Simulation summary

The reaction Zn-O-H* + InMe3 → Zn-O-InMe2* + CH4 (next cycle's ligand exchange; following O-H* + ZnMe2 → O-ZnMe* + CH4 and then O-ZnMe* + H2O → O-Zn(OH)* + CH4; the grafted Zn is bonded to one O and one OH of the surface) on α-cristobalite SiO2(101) with 4.9 single silanols per nm² (1.63 nm² cell) was studied in HSE06-D3(BJ)//r2SCAN+rVV10 (remark: other bonds change too), where its theoretical thin-slab E_g including surface states after reaction and desorption of any gaseous byproduct equals 5.95 eV, its slab HOMO energy vs. vacuum after reaction (any gas-phase product removed) equals -7.47 eV and its slab ε_LUMO referenced to the vacuum level (after the step, any evolved gas removed) equals -1.52 eV.
Within HSE06-D3(BJ)//r2SCAN+rVV10, the reaction N-H* + N-Zr(NMe2)3* → (N)2Zr(NMe2)2* + HNMe2 (later ligand exchange; following N-H* + Zr(NMe2)4 → N-Zr(NMe2)3* + HNMe2; the grafted Zr is bonded to one NH and one NH2 of the surface) on (0001) surface of β-Si3N4 covered with NH2 (6.0 nm⁻²) and NH (6.0 nm⁻²) (periodic cell with a 1.50 nm² cross section) is found to have a theoretical initial band gap E_g of the thin slab with its surface states of 3.81 eV, a position of the slab's highest filled level on the vacuum scale prior to the reaction step of -4.88 eV, a slab ε_LUMO referenced to the vacuum level (before reaction) of -1.06 eV and a theoretical gap between the highest occupied and lowest unoccupied levels of the thin slab at the transition state (surface states included) of 4.03 eV.
Within HSE06-D3(BJ)//r2SCAN+rVV10, the etch step (*N)(*O)2SiF + HF(g) + HF(g) → (*N)(*O)SiF2 + *OH + HF(g) (HF breaking the Si-O back bond, with a second HF as the proton's relay) on a-Si2N2O (1.7 NH2 nm⁻², 3.4 OH nm⁻², 3.4 NH nm⁻²) (initial d(Si–F) = 1.59 Å, d(Si–O) = 1.62 and 1.62 Å, d(Si–N) = 1.70 Å at the reacting Si, cleaved bond 1.62 Å, cell area 1.18 nm²) (remark: its edge-sharing tetrahedra may be unusually reactive; one patch of a glass that a learned potential made; one site of one small amorphous model; the surface is metastable, as it has a lower form) is found to have a theoretical band gap E_g of the thin slab after reaction (surface states included, any gas-phase product removed) of 5.32 eV, a slab HOMO energy vs. vacuum after reaction, with any gas-phase product removed of -6.70 eV and a position of the slab's lowest empty electronic level after the step and loss of any gaseous product (vacuum level set to zero) of -1.37 eV.
The etch step HBr(g) → Br (on 1 Cu) + H (on 1 O), with the surface's Cu-Cu formed, and Cu-Cu parted (HBr splitting its H-Br bond, starting over Cu and O) on bare (111)-oriented Cu2O substrate (periodic slab with a lateral area of 1.24 nm²) was studied in HSE06-D3(BJ)//r2SCAN+rVV10 (remark: the surface is metastable, as it has a lower form), where its theoretical energy gap E_g of the thin slab with its surface states prior to the reaction equals 2.05 eV, its vacuum-referenced highest occupied eigenvalue of the slab prior to the step equals -5.84 eV, its position of the slab's lowest empty level prior to reaction, with the vacuum level set to zero equals -3.79 eV and its theoretical electronic band gap of the product-adsorbed thin slab, with surface states included equals 1.94 eV.
Within HSE06-D3(BJ)//r2SCAN+rVV10, the reaction SiH2Cl2 → SiH2Cl* + Cl* (dissociative adsorption) on bare Si(100), with buckled dimers (p(2×2)) (1.18 nm² cell) (remark: its k-points omit Γ, so the gap may be too wide) is found to have a theoretical initial band gap E_g of the thin slab with its surface states of 0.80 eV, a position of the slab's highest filled level on the vacuum scale prior to the reaction step of -5.50 eV, a slab ε_LUMO referenced to the vacuum level (before reaction) of -4.70 eV, a theoretical gap between the highest occupied and lowest unoccupied levels of the thin slab at the transition state (surface states included) of 0.96 eV and a theoretical final-state thin-slab band gap (products adsorbed, surface states included) of 0.99 eV.
Within HSE06-D3(BJ)//r2SCAN+rVV10, the etch step (*C)Si(OH)3 + H2O(g) → *CH + Si(OH)4(g) (H2O breaking the last Si-C back bond; once the site has reacted with 2 H2O) on 4H-SiC(0001), with one H on each top Si atom (0.98 nm² cell) (remark: on the hexagonally stacked one of this polytype's two terraces) is found to have a theoretical energy gap E_g of the thin slab with its surface states prior to the reaction of 3.42 eV, a vacuum-referenced highest occupied eigenvalue of the slab prior to the step of -6.05 eV, a position of the slab's lowest empty level prior to reaction, with the vacuum level set to zero of -2.63 eV and a theoretical gap between the highest occupied and lowest unoccupied levels of the thin slab at the TS, including surface states of 3.29 eV.
Within r2SCAN+rVV10, the etch step (*Ge)SiI3 + HF(g) → *GeH + SiI3F(g) (HF breaking the last Si-Ge back bond) on Ge(111), with one H on each top Ge atom (1.25 nm² cell) (remark: its k-points omit Γ, so the gap may be too wide) is found to have a theoretical energy gap E_g of the thin slab with its surface states prior to the reaction of 1.49 eV, a theoretical gap between the highest occupied and lowest unoccupied levels of the thin slab at the TS, including surface states of 1.27 eV and a theoretical band gap E_g of the thin slab after reaction (surface states included, any gas-phase product removed) of 1.49 eV.
The etch step CF4(g) → CF3 (on 1 O and 1 Zr) + F (on 2 Zr) (CF4 breaking its C-F bond) on bare monoclinic ZrO2(001) (1.07 nm² cell) was studied in HSE06-D3(BJ)//r2SCAN+rVV10 (remark: the surface is metastable, as it has a lower form), where its theoretical energy gap E_g of the thin slab with its surface states prior to the reaction equals 5.05 eV, its vacuum-referenced highest occupied eigenvalue of the slab prior to the step equals -8.05 eV, its position of the slab's lowest empty level prior to reaction, with the vacuum level set to zero equals -3.00 eV, its theoretical gap between the highest occupied and lowest unoccupied levels of the thin slab at the TS, including surface states equals 2.91 eV and its theoretical electronic band gap of the product-adsorbed thin slab, with surface states included equals 5.00 eV.
Within r2SCAN+rVV10, the etch step (*Ge)(*Si)GeCl2 + H(g) → (*Si)GeHCl2 + *Ge• (H• breaking the Ge-Ge back bond; once the site has reacted with 1 Cl2) on Cl/Si0.5Ge0.5(100)-(2×1) at a coverage of one Cl on each dimer atom (at a site with one Ge that starts bonded to Cl at 2.18, Cl at 2.27, Si at 2.44 and Ge at 2.52 Å, whose 2.52 Å bond breaks, 1.22 nm² cell) (remark: includes the strain of a crowded layer; its k-points omit Γ, so the gap may be too wide; one random arrangement of the alloy; other bonds change too) is found to have a theoretical electronic band gap of the product-adsorbed thin slab, with surface states included of 0.69 eV.
Within HSE06-D3(BJ)//r2SCAN+rVV10, the etch step *Al + *NH + HF(g) + H2O(g) → *Al-F + *NH-H + H2O(g) (HF splitting its H-F bond over Al and NH, with H2O as the proton's relay) on AlN(10-10), with one NH2 on each top Al and one H on each top N (0.93 nm² cell) is found to have a theoretical energy gap E_g of the thin slab with its surface states prior to the reaction of 4.91 eV, a vacuum-referenced highest occupied eigenvalue of the slab prior to the step of -5.93 eV and a position of the slab's lowest empty level prior to reaction, with the vacuum level set to zero of -1.01 eV.
The reaction PH2C(CH3)3(g) → PHC(CH3)3* + H* (dissociative adsorption; PHC(CH3)3 goes to the Al atom and H to the As atom) at two bonded surface atoms (bare Al and bare As) on clean AlAs(110) (1.36 nm² cell) was studied in r2SCAN+rVV10 (remark: its k-points omit Γ, so the gap may be too wide), where its theoretical initial band gap E_g of the thin slab with its surface states equals 1.85 eV, its theoretical gap between the highest occupied and lowest unoccupied levels of the thin slab at the transition state (surface states included) equals 1.79 eV and its theoretical final-state thin-slab band gap (products adsorbed, surface states included) equals 1.62 eV.
Within r2SCAN+rVV10, the reaction O-H* + O-SiH2(NEt2)* → (O)2SiH2* + HNEt2 (later ligand exchange; following O-H* + SiH2(NEt2)2 → O-SiH2(NEt2)* + HNEt2; the grafted Si is bonded to one O of the surface) on hydroxylated m-HfO2(-111) (2.3 terminal OH nm⁻², 2.3 bridging OH nm⁻²) (periodic cell with a 1.31 nm² cross section) is found to have a theoretical initial band gap E_g of the thin slab with its surface states of 4.68 eV.
Within r2SCAN+rVV10, the etch step *Al + *OH + HCl(g) → *Al-Cl + H2O(g) (HCl turning OH into H2O) on hydroxylated α-Al2O3(0001) with surface densities of 5.1 nm⁻² terminal OH and 5.1 nm⁻² bridging OH (periodic slab with a lateral area of 1.37 nm²) is found to have a theoretical energy gap E_g of the thin slab with its surface states prior to the reaction of 5.72 eV and a theoretical band gap E_g of the thin slab after reaction (surface states included, any gas-phase product removed) of 5.74 eV.
The etch step *Ta + *OH + HF(g) + NH3(g) → *Ta-F + H2O(g) + NH3(g) (HF turning OH into H2O, with NH3 as the proton's relay) on amorphous Ta2O5 surface bearing 4.7 OH per square nanometer (at a site with one Ta that starts bonded to O at 1.88, O at 1.89, O at 1.90, O at 1.91 and O at 2.05 Å, 1.27 nm² cell) was studied in HSE06-D3(BJ)//r2SCAN+rVV10 (remark: one patch of a glass that a learned potential made; the saddle covers only a later part of the step; the surface is metastable, as it has a lower form), where its theoretical gap between the highest occupied and lowest unoccupied levels of the thin slab at the TS, including surface states equals 4.80 eV.
Within HSE06-D3(BJ)//r2SCAN+rVV10, the etch step *AsH2 + *AsH → *As + AsH3(g) (AsH3 forming from AsH2 and a neighbouring AsH; once the site has reacted with 3 HF) on bare GaAs(110) (1.35 nm² cell) (remark: its k-points omit Γ, so the gap may be too wide; the reference surface relaxed to a lower form; the saddle covers only a later part of the step) is found to have a theoretical gap between the highest occupied and lowest unoccupied levels of the thin slab at the TS, including surface states of 2.10 eV.
The etch step *OH + *OH → *O + H2O(g) (H2O forming from OH and a neighbouring OH; once the site has reacted with 2 HBr) on ZnO(10-10) (wurtzite, P6_3mc, clean surface) (periodic slab with a lateral area of 1.34 nm²) was studied in HSE06-D3(BJ)//r2SCAN+rVV10, where its theoretical gap between the highest occupied and lowest unoccupied levels of the thin slab at the TS, including surface states equals 2.50 eV, its theoretical band gap E_g of the thin slab after reaction (surface states included, any gas-phase product removed) equals 2.54 eV, its slab HOMO energy vs. vacuum after reaction, with any gas-phase product removed equals -7.01 eV and its position of the slab's lowest empty electronic level after the step and loss of any gaseous product (vacuum level set to zero) equals -4.47 eV.